Relaxed structures from a DFT study of CHOH adsorbed on Ir(211) precovered with 1.6 hfac per nm²

They can include metastable forms and reference structures, such as a clean host or a free molecule. Learned potentials proposed many of the starting structures, and made any amorphous part.

A slab (C16F18H5Ir120O7), relaxed in rev-vdW-DF2 with the first 60 atoms held:
166
Lattice="13.643 0 0 -2.7286 13.3674 0 0 0 27.5" pbc="T T F"
Ir 6.822 0 6
Ir -0.273 1.337 6
Ir 6.276 2.674 6
Ir -0.819 4.01 6
Ir 5.73 5.347 6
Ir -1.364 6.684 6
Ir 5.184 8.02 6
Ir -1.91 9.357 6
Ir 4.639 10.694 6
Ir -2.456 12.031 6
Ir 2.183 0.446 6.788
Ir 8.732 1.782 6.788
Ir 1.637 3.119 6.788
Ir 8.186 4.456 6.788
Ir 1.091 5.792 6.788
Ir 7.64 7.129 6.788
Ir 0.546 8.466 6.788
Ir 7.094 9.803 6.788
Ir 0 11.139 6.788
Ir 6.549 12.476 6.788
Ir 11.187 0.891 7.575
Ir 4.093 2.228 7.575
Ir 10.642 3.565 7.575
Ir 3.547 4.901 7.575
Ir 10.096 6.238 7.575
Ir 3.002 7.575 7.575
Ir 9.55 8.912 7.575
Ir 2.456 10.248 7.575
Ir 9.004 11.585 7.575
Ir 1.91 12.922 7.575
Ir 0 0 8.363
Ir 6.549 1.337 8.363
Ir -0.546 2.674 8.363
Ir 6.003 4.01 8.363
Ir -1.091 5.347 8.363
Ir 5.457 6.684 8.363
Ir -1.637 8.02 8.363
Ir 4.912 9.357 8.363
Ir -2.183 10.694 8.363
Ir 4.366 12.031 8.363
Ir 9.004 0.446 9.151
Ir 1.91 1.782 9.151
Ir 8.459 3.119 9.151
Ir 1.364 4.456 9.151
Ir 7.913 5.792 9.151
Ir 0.819 7.129 9.151
Ir 7.367 8.466 9.151
Ir 0.273 9.803 9.151
Ir 6.822 11.139 9.151
Ir -0.273 12.476 9.151
Ir 4.366 0.891 9.938
Ir 10.914 2.228 9.938
Ir 3.82 3.565 9.938
Ir 10.369 4.901 9.938
Ir 3.274 6.238 9.938
Ir 9.823 7.575 9.938
Ir 2.729 8.912 9.938
Ir 9.277 10.248 9.938
Ir 2.183 11.585 9.938
Ir 8.732 12.922 9.938
Ir 6.791 -0.001 10.716
Ir 13.343 1.332 10.72
Ir 6.248 2.667 10.716
Ir 12.794 4.004 10.718
Ir 5.699 5.342 10.717
Ir 12.251 6.677 10.717
Ir 5.16 8.012 10.716
Ir 11.71 9.348 10.714
Ir 4.613 10.688 10.71
Ir 11.151 12.025 10.714
Ir 7.075 9.797 11.445
Ir 2.15 0.431 11.465
Ir 8.707 1.783 11.459
Ir 1.608 3.118 11.461
Ir 8.152 4.45 11.456
Ir 1.061 5.788 11.459
Ir 7.617 7.119 11.454
Ir 0.528 8.458 11.453
Ir -0.034 11.131 11.458
Ir 6.516 12.47 11.466
Ir 11.19 0.907 12.289
Ir 4.096 2.232 12.26
Ir 10.637 3.57 12.334
Ir 3.554 4.939 12.3
Ir 10.101 6.233 12.303
Ir 3.009 7.582 12.303
Ir 9.556 8.914 12.265
Ir 2.462 10.246 12.268
Ir 9.016 11.583 12.319
Ir 1.935 12.9 12.3
Ir 6.557 1.332 13.138
Ir -0.541 2.681 13.115
Ir 5.99 4.009 13.124
Ir -1.091 5.345 13.121
Ir 5.472 6.694 13.141
Ir -1.618 8.025 13.122
Ir 4.925 9.37 13.109
Ir -2.18 10.699 13.11
Ir 4.372 12.027 13.107
Ir 10.911 13.359 13.122
Ir 8.962 0.438 13.764
Ir 1.854 1.769 13.771
Ir 8.417 3.12 13.782
Ir 1.349 4.448 13.784
Ir 7.863 5.764 13.767
Ir 0.776 7.103 13.767
Ir 7.321 8.468 13.754
Ir 0.233 9.803 13.763
Ir 6.838 11.133 13.774
Ir -0.259 12.473 13.795
Ir 4.246 0.922 14.558
Ir 10.849 2.218 14.614
Ir 3.715 3.496 14.55
Ir 10.293 4.896 14.553
Ir 3.211 6.215 14.556
Ir 9.748 7.568 14.552
Ir 2.671 8.903 14.558
Ir 9.191 10.209 14.568
Ir 2.099 11.566 14.577
Ir 8.678 12.91 14.554
H 6.395 2.698 15.854
C 4.522 2.326 16.088
O 0.124 1.247 16.437
C 10.228 8.474 16.401
C 3.206 9.815 16.394
O 9.815 9.763 16.421
O 2.776 11.101 16.411
F 5.45 10.626 16.547
O 8.43 13.297 16.488
C 10.716 1.203 16.565
C 11.61 2.344 16.623
O 5.749 2.577 16.592
O 10.069 5.15 16.603
O 3.028 6.455 16.611
C 9.196 7.408 16.594
C 2.2 8.736 16.615
F -1.184 9.284 16.652
F 8.47 0.423 16.806
C 13.078 2.199 16.752
F -0.201 4.581 16.767
F 12.167 7.12 16.805
F 5.156 8.47 16.804
H 3.814 2.185 16.924
H 8.236 7.834 16.917
H 1.243 9.143 16.966
C 4.602 9.693 17.017
H 11.198 3.23 17.115
C 11.602 8.321 17.06
C 9.471 6.103 17.168
C 2.512 7.434 17.199
C 9.382 1.283 17.319
F 8.84 2.524 17.293
C 0.108 3.436 17.43
F 1.444 3.321 17.468
F 7.632 5.26 18.377
F 11.481 8.434 18.406
F 4.516 9.863 18.358
C 8.878 5.77 18.549
F 9.572 0.947 18.615
F -0.344 3.566 18.701
F 0.781 6.748 18.656
C 2.073 7.166 18.654
F 9.625 4.863 19.197
F 2.826 6.221 19.229
F 8.774 6.874 19.313
F 2.143 8.291 19.392

A slab (C16F18H5Ir120O7), relaxed in rev-vdW-DF2 with the first 60 atoms held:
166
Lattice="13.643 0 0 -2.7286 13.3674 0 0 0 27.5" pbc="T T F"
Ir 6.822 0 6
Ir -0.273 1.337 6
Ir 6.276 2.674 6
Ir -0.819 4.01 6
Ir 5.73 5.347 6
Ir -1.364 6.684 6
Ir 5.184 8.02 6
Ir -1.91 9.357 6
Ir 4.639 10.694 6
Ir -2.456 12.031 6
Ir 2.183 0.446 6.788
Ir 8.732 1.782 6.788
Ir 1.637 3.119 6.788
Ir 8.186 4.456 6.788
Ir 1.091 5.792 6.788
Ir 7.64 7.129 6.788
Ir 0.546 8.466 6.788
Ir 7.094 9.803 6.788
Ir 0 11.139 6.788
Ir 6.549 12.476 6.788
Ir 11.187 0.891 7.575
Ir 4.093 2.228 7.575
Ir 10.642 3.565 7.575
Ir 3.547 4.901 7.575
Ir 10.096 6.238 7.575
Ir 3.002 7.575 7.575
Ir 9.55 8.912 7.575
Ir 2.456 10.248 7.575
Ir 9.004 11.585 7.575
Ir 1.91 12.922 7.575
Ir 0 0 8.363
Ir 6.549 1.337 8.363
Ir -0.546 2.674 8.363
Ir 6.003 4.01 8.363
Ir -1.091 5.347 8.363
Ir 5.457 6.684 8.363
Ir -1.637 8.02 8.363
Ir 4.912 9.357 8.363
Ir -2.183 10.694 8.363
Ir 4.366 12.031 8.363
Ir 9.004 0.446 9.151
Ir 1.91 1.782 9.151
Ir 8.459 3.119 9.151
Ir 1.364 4.456 9.151
Ir 7.913 5.792 9.151
Ir 0.819 7.129 9.151
Ir 7.367 8.466 9.151
Ir 0.273 9.803 9.151
Ir 6.822 11.139 9.151
Ir -0.273 12.476 9.151
Ir 4.366 0.891 9.938
Ir 10.914 2.228 9.938
Ir 3.82 3.565 9.938
Ir 10.369 4.901 9.938
Ir 3.274 6.238 9.938
Ir 9.823 7.575 9.938
Ir 2.729 8.912 9.938
Ir 9.277 10.248 9.938
Ir 2.183 11.585 9.938
Ir 8.732 12.922 9.938
Ir 6.788 -0.001 10.725
Ir 13.344 1.33 10.718
Ir 6.248 2.667 10.721
Ir 12.793 4.004 10.716
Ir 5.698 5.339 10.72
Ir 12.251 6.676 10.716
Ir 5.16 8.011 10.719
Ir 11.708 9.349 10.712
Ir 4.613 10.689 10.712
Ir 11.152 12.025 10.713
Ir 0.528 8.459 11.449
Ir 7.075 9.797 11.446
Ir 2.155 0.433 11.466
Ir 8.707 1.782 11.463
Ir 1.608 3.113 11.459
Ir 8.156 4.449 11.457
Ir 1.061 5.788 11.455
Ir 7.616 7.117 11.454
Ir -0.034 11.132 11.457
Ir 6.516 12.471 11.465
Ir 11.192 0.907 12.289
Ir 4.099 2.228 12.265
Ir 10.639 3.567 12.336
Ir 3.552 4.918 12.311
Ir 10.101 6.233 12.302
Ir 3.01 7.582 12.3
Ir 9.554 8.912 12.264
Ir 2.461 10.258 12.274
Ir 9.019 11.581 12.318
Ir 1.925 12.912 12.316
Ir 6.549 1.337 13.144
Ir -0.534 2.678 13.108
Ir 5.999 3.998 13.137
Ir -1.09 5.345 13.121
Ir 5.472 6.693 13.142
Ir -1.622 8.022 13.12
Ir 4.926 9.371 13.111
Ir -2.18 10.696 13.112
Ir 4.375 12.033 13.11
Ir 10.914 13.361 13.12
Ir 8.971 0.441 13.77
Ir 1.876 1.781 13.773
Ir 8.425 3.114 13.786
Ir 1.342 4.453 13.774
Ir 7.866 5.761 13.767
Ir 0.776 7.106 13.763
Ir 7.321 8.465 13.755
Ir 0.231 9.793 13.759
Ir 6.84 11.136 13.774
Ir -0.281 12.458 13.782
Ir 3.719 3.541 14.506
Ir 3.208 6.215 14.55
Ir 4.219 0.895 14.638
Ir 10.886 2.217 14.625
Ir 10.299 4.895 14.552
Ir 9.75 7.566 14.554
Ir 2.67 8.902 14.561
Ir 9.191 10.207 14.565
Ir 2.094 11.54 14.571
Ir 8.673 12.903 14.551
C 10.227 8.482 16.4
C 3.188 9.813 16.404
O 9.801 9.766 16.425
O 2.743 11.094 16.427
C 4.035 0.821 16.545
O 0.284 1.324 16.502
F 5.432 10.628 16.529
O 8.591 13.309 16.495
C 10.849 1.207 16.57
C 11.73 2.363 16.618
O 10.1 5.151 16.603
O 3.026 6.442 16.607
C 9.211 7.402 16.597
C 2.194 8.721 16.617
F -1.191 9.316 16.639
H 2.124 1.084 16.839
C -0.453 2.271 16.76
F -0.199 4.673 16.757
F 12.181 7.149 16.792
F 5.137 8.479 16.842
F 8.625 0.388 16.89
H 8.247 7.815 16.926
H 1.228 9.117 16.96
C 4.585 9.706 17.025
H 11.299 3.248 17.098
C 11.605 8.344 17.051
H 4.937 0.642 17.16
C 9.512 6.105 17.177
C 2.509 7.419 17.199
O 2.986 0.906 17.317
C 9.539 1.266 17.367
F 8.974 2.496 17.359
C 0.17 3.546 17.412
F 1.513 3.49 17.426
F 11.493 8.456 18.398
F 4.504 9.914 18.362
F 7.74 5.237 18.472
C 8.978 5.783 18.584
F 9.779 0.937 18.659
F -0.261 3.654 18.692
F 0.725 6.95 18.675
C 2.067 7.154 18.653
F 9.772 4.909 19.222
F 2.669 6.076 19.169
F 8.872 6.899 19.332
F 2.333 8.22 19.436

A slab (C16F18H5Ir120O7), relaxed in rev-vdW-DF2 with the first 60 atoms held:
166
Lattice="13.643 0 0 -2.7286 13.3674 0 0 0 27.5" pbc="T T F"
Ir 6.822 0 6
Ir -0.273 1.337 6
Ir 6.276 2.674 6
Ir -0.819 4.01 6
Ir 5.73 5.347 6
Ir -1.364 6.684 6
Ir 5.184 8.02 6
Ir -1.91 9.357 6
Ir 4.639 10.694 6
Ir -2.456 12.031 6
Ir 2.183 0.446 6.788
Ir 8.732 1.782 6.788
Ir 1.637 3.119 6.788
Ir 8.186 4.456 6.788
Ir 1.091 5.792 6.788
Ir 7.64 7.129 6.788
Ir 0.546 8.466 6.788
Ir 7.094 9.803 6.788
Ir 0 11.139 6.788
Ir 6.549 12.476 6.788
Ir 11.187 0.891 7.575
Ir 4.093 2.228 7.575
Ir 10.642 3.565 7.575
Ir 3.547 4.901 7.575
Ir 10.096 6.238 7.575
Ir 3.002 7.575 7.575
Ir 9.55 8.912 7.575
Ir 2.456 10.248 7.575
Ir 9.004 11.585 7.575
Ir 1.91 12.922 7.575
Ir 0 0 8.363
Ir 6.549 1.337 8.363
Ir -0.546 2.674 8.363
Ir 6.003 4.01 8.363
Ir -1.091 5.347 8.363
Ir 5.457 6.684 8.363
Ir -1.637 8.02 8.363
Ir 4.912 9.357 8.363
Ir -2.183 10.694 8.363
Ir 4.366 12.031 8.363
Ir 9.004 0.446 9.151
Ir 1.91 1.782 9.151
Ir 8.459 3.119 9.151
Ir 1.364 4.456 9.151
Ir 7.913 5.792 9.151
Ir 0.819 7.129 9.151
Ir 7.367 8.466 9.151
Ir 0.273 9.803 9.151
Ir 6.822 11.139 9.151
Ir -0.273 12.476 9.151
Ir 4.366 0.891 9.938
Ir 10.914 2.228 9.938
Ir 3.82 3.565 9.938
Ir 10.369 4.901 9.938
Ir 3.274 6.238 9.938
Ir 9.823 7.575 9.938
Ir 2.729 8.912 9.938
Ir 9.277 10.248 9.938
Ir 2.183 11.585 9.938
Ir 8.732 12.922 9.938
Ir 6.791 -0.001 10.716
Ir 13.343 1.332 10.719
Ir 6.249 2.667 10.718
Ir 12.792 4.004 10.718
Ir 5.698 5.341 10.718
Ir 12.251 6.677 10.717
Ir 5.16 8.011 10.716
Ir 11.709 9.348 10.714
Ir 4.613 10.688 10.71
Ir 11.151 12.024 10.714
Ir 7.075 9.797 11.445
Ir 2.15 0.431 11.463
Ir 8.709 1.783 11.459
Ir 1.608 3.118 11.458
Ir 8.154 4.451 11.456
Ir 1.062 5.788 11.459
Ir 7.615 7.119 11.453
Ir 0.528 8.458 11.454
Ir -0.034 11.131 11.457
Ir 6.515 12.47 11.465
Ir 11.19 0.908 12.289
Ir 4.097 2.233 12.264
Ir 10.635 3.571 12.335
Ir 3.554 4.936 12.305
Ir 10.101 6.235 12.304
Ir 3.009 7.582 12.305
Ir 9.555 8.915 12.265
Ir 2.463 10.245 12.268
Ir 9.016 11.584 12.318
Ir 1.933 12.9 12.303
Ir 6.558 1.333 13.137
Ir -0.541 2.681 13.115
Ir 5.992 4.008 13.125
Ir -1.091 5.346 13.12
Ir 5.47 6.694 13.142
Ir -1.619 8.025 13.122
Ir 4.924 9.37 13.11
Ir -2.181 10.698 13.11
Ir 4.371 12.026 13.108
Ir 10.914 13.36 13.123
Ir 8.963 0.439 13.764
Ir 1.856 1.771 13.768
Ir 8.417 3.117 13.781
Ir 1.342 4.451 13.783
Ir 7.862 5.764 13.766
Ir 0.775 7.103 13.767
Ir 7.321 8.467 13.754
Ir 0.233 9.803 13.763
Ir 6.838 11.136 13.774
Ir -0.266 12.465 13.793
Ir 4.251 0.916 14.547
Ir 3.72 3.497 14.548
Ir 10.856 2.22 14.617
Ir 10.291 4.898 14.552
Ir 3.209 6.214 14.558
Ir 9.747 7.571 14.555
Ir 2.67 8.902 14.559
Ir 9.188 10.21 14.565
Ir 2.097 11.564 14.577
Ir 8.677 12.91 14.552
C 4.537 2.321 16.071
H 5.585 2.531 16.337
C 10.211 8.487 16.407
C 3.205 9.815 16.395
O 9.786 9.771 16.427
O 2.775 11.1 16.412
O 0.202 1.425 16.539
F 5.451 10.622 16.538
O 8.528 13.312 16.494
C 10.762 1.199 16.566
C 11.606 2.377 16.634
O 10.066 5.153 16.602
O 3.028 6.455 16.613
C 9.19 7.411 16.595
C 2.199 8.735 16.616
F -1.206 9.313 16.647
F -0.31 4.721 16.72
F 8.544 0.336 16.815
C 13.073 2.329 16.805
F 12.156 7.151 16.825
F 5.152 8.468 16.807
H 8.224 7.827 16.913
H 2.87 1.978 16.997
H 1.241 9.142 16.966
C 4.602 9.693 17.015
H 11.137 3.242 17.113
C 11.584 8.351 17.067
O 3.817 2.141 17.205
C 9.471 6.107 17.17
C 2.512 7.435 17.201
C 9.423 1.233 17.319
F 8.834 2.452 17.288
C -0.012 3.63 17.468
F 1.324 3.581 17.615
F 7.633 5.282 18.395
F 11.464 8.479 18.411
F 4.52 9.871 18.356
F 9.629 0.913 18.617
C 8.889 5.775 18.555
F -0.564 3.807 18.692
F 0.772 6.795 18.667
C 2.076 7.171 18.658
F 9.629 4.855 19.192
F 2.802 6.198 19.222
F 8.806 6.877 19.326
F 2.188 8.289 19.403

A slab (C16F18H5Ir120O7), relaxed in rev-vdW-DF2 with the first 60 atoms held:
166
Lattice="13.643 0 0 -2.7286 13.3674 0 0 0 27.5" pbc="T T F"
Ir 6.822 0 6
Ir -0.273 1.337 6
Ir 6.276 2.674 6
Ir -0.819 4.01 6
Ir 5.73 5.347 6
Ir -1.364 6.684 6
Ir 5.184 8.02 6
Ir -1.91 9.357 6
Ir 4.639 10.694 6
Ir -2.456 12.031 6
Ir 2.183 0.446 6.788
Ir 8.732 1.782 6.788
Ir 1.637 3.119 6.788
Ir 8.186 4.456 6.788
Ir 1.091 5.792 6.788
Ir 7.64 7.129 6.788
Ir 0.546 8.466 6.788
Ir 7.094 9.803 6.788
Ir 0 11.139 6.788
Ir 6.549 12.476 6.788
Ir 11.187 0.891 7.575
Ir 4.093 2.228 7.575
Ir 10.642 3.565 7.575
Ir 3.547 4.901 7.575
Ir 10.096 6.238 7.575
Ir 3.002 7.575 7.575
Ir 9.55 8.912 7.575
Ir 2.456 10.248 7.575
Ir 9.004 11.585 7.575
Ir 1.91 12.922 7.575
Ir 0 0 8.363
Ir 6.549 1.337 8.363
Ir -0.546 2.674 8.363
Ir 6.003 4.01 8.363
Ir -1.091 5.347 8.363
Ir 5.457 6.684 8.363
Ir -1.637 8.02 8.363
Ir 4.912 9.357 8.363
Ir -2.183 10.694 8.363
Ir 4.366 12.031 8.363
Ir 9.004 0.446 9.151
Ir 1.91 1.782 9.151
Ir 8.459 3.119 9.151
Ir 1.364 4.456 9.151
Ir 7.913 5.792 9.151
Ir 0.819 7.129 9.151
Ir 7.367 8.466 9.151
Ir 0.273 9.803 9.151
Ir 6.822 11.139 9.151
Ir -0.273 12.476 9.151
Ir 4.366 0.891 9.938
Ir 10.914 2.228 9.938
Ir 3.82 3.565 9.938
Ir 10.369 4.901 9.938
Ir 3.274 6.238 9.938
Ir 9.823 7.575 9.938
Ir 2.729 8.912 9.938
Ir 9.277 10.248 9.938
Ir 2.183 11.585 9.938
Ir 8.732 12.922 9.938
Ir 13.345 1.335 10.719
Ir 6.249 2.67 10.711
Ir 12.789 4.004 10.722
Ir 5.697 5.343 10.716
Ir 12.251 6.676 10.719
Ir 5.16 8.012 10.714
Ir 11.708 9.347 10.712
Ir 4.612 10.687 10.711
Ir 11.149 12.024 10.713
Ir 4.062 13.364 10.713
Ir 7.077 9.799 11.446
Ir 2.155 0.432 11.459
Ir 8.709 1.784 11.456
Ir 1.608 3.12 11.456
Ir 8.155 4.453 11.453
Ir 1.061 5.785 11.461
Ir 7.614 7.121 11.456
Ir 0.526 8.457 11.454
Ir -0.037 11.132 11.456
Ir 6.518 12.468 11.459
Ir 11.196 0.903 12.282
Ir 4.097 2.236 12.256
Ir 10.631 3.571 12.338
Ir 3.547 4.934 12.308
Ir 10.101 6.235 12.307
Ir 3.008 7.58 12.302
Ir 9.555 8.912 12.267
Ir 2.46 10.242 12.265
Ir 9.015 11.592 12.334
Ir 1.932 12.901 12.306
Ir 6.555 1.331 13.119
Ir -0.546 2.673 13.129
Ir 5.988 4.014 13.113
Ir 12.549 5.343 13.128
Ir 5.47 6.696 13.145
Ir -1.619 8.026 13.118
Ir 4.919 9.363 13.104
Ir -2.183 10.698 13.109
Ir 4.374 12.024 13.112
Ir -2.723 13.362 13.093
Ir 8.959 0.431 13.737
Ir 1.869 1.773 13.764
Ir 8.396 3.131 13.771
Ir 1.332 4.449 13.789
Ir 7.862 5.764 13.769
Ir 0.775 7.099 13.766
Ir 7.321 8.471 13.758
Ir 0.231 9.807 13.761
Ir 6.845 11.132 13.77
Ir -0.263 12.463 13.792
Ir 4.269 0.924 14.542
Ir 3.736 3.502 14.54
Ir 10.783 2.217 14.61
Ir 10.296 4.893 14.558
Ir 3.208 6.214 14.557
Ir 9.758 7.566 14.559
Ir 2.662 8.904 14.551
Ir 9.193 10.202 14.568
Ir 2.101 11.565 14.577
Ir 8.675 12.898 14.621
C 4.738 2.368 15.987
O 12.995 0.22 16.064
H 5.809 2.589 16.107
C 10.265 8.49 16.395
C 3.196 9.795 16.386
O 9.826 9.772 16.421
O 2.791 11.088 16.405
O 7.653 13.239 16.352
C 10.295 1.21 16.478
C 11.512 2.028 16.626
O 10.178 5.166 16.619
O 2.969 6.457 16.602
C 9.261 7.405 16.61
C 2.153 8.743 16.606
F -1.164 9.357 16.596
F 5.443 10.575 16.613
C 12.754 1.298 16.654
F 7.959 0.93 16.823
F -1.391 7.188 16.8
F 5.121 8.418 16.803
H 1.21 9.187 16.944
H 8.298 7.807 16.956
C 11.653 8.381 17.035
C 4.576 9.638 17.036
H 3.224 2.028 17.14
O 4.175 2.251 17.216
H 11.455 2.958 17.197
C 9.598 6.118 17.199
C 2.402 7.428 17.169
C 9.048 1.576 17.293
F 8.778 2.899 17.285
F 0.444 3.158 17.319
F 1.389 1.185 17.391
C 0.223 1.85 17.569
F 11.551 8.519 18.38
F 4.455 9.771 18.383
F 1.071 6.012 18.541
F 9.223 1.203 18.583
F 7.834 5.394 18.588
C 9.119 5.831 18.635
C 1.882 7.092 18.581
F -0.136 1.722 18.862
F 1.189 8.119 19.113
F 9.869 4.893 19.231
F 2.918 6.81 19.397
F 9.146 6.95 19.387
